Simulation summary

Formula; System; Functional; Remark; Infrared intensity (per cell, field normal to the surface) [km/mol]
α-cristobalite SiO2(101) with a single-silanol density of 4.9 nm⁻²; "band of the Si-O stretch of OH bonded to Hf and Si (mixed with the motion of the slab's own bonds; one mode per cell) at the reacting site after the step Hf-O-H* + HfCl4 → Hf-O-HfCl3* + HCl (earlier: HfCl4 binds at O-H and loses Cl as HCl, then H2O replaces the grafted group's Cl with OH, releasing HCl (three times)), cell covering 1.6 square nanometres"; rev-vdW-DF2; "not checked against measurements; the product may have lower forms; less sure, as it couples to atoms that were held"; 4.3
Si(001)-2×1 with all other surface sites capped by H; band of the antisymmetric deformation of SiH3 bonded to Ge (4 modes per cell) at the reacting site after the step Si2H6(g) → SiH3* + SiH3* (at the two atoms of one dimer (bare Ge and bare Ge)), cell covering 2.4 square nanometres; PBEsol; "not checked against measurements; the product may have lower forms"; 3.6
hydroxylated alpha-Al2O3 (0001) carrying 15.3 × 10¹⁴ bridging OH/cm²; "band of the symmetric Si-C stretch of CH3 bonded to Si (mixed with the skeletal bend at Si bonded to two C, N and O; one mode per cell) at the reacting site after the step O-H* + SiMe2(NMe2)2 → O-SiMe2(NMe2)* + HNMe2, cell covering 1.4 square nanometres"; PBEsol; "not checked against measurements; the product may have lower forms"; 0.1
β-Si3N4(0001) with 6.0 NH2 and 6.0 NH per nm²; "band of the bend of NH bonded to two Si (the highest in wavenumber of 3 such; one mode per cell) at the reacting site after the step N-H* + SiMe3Cl → N-SiMe2Cl* + CH4, 1.5 nm² cell"; rev-vdW-DF2; "not checked against measurements; the product may have lower forms"; 78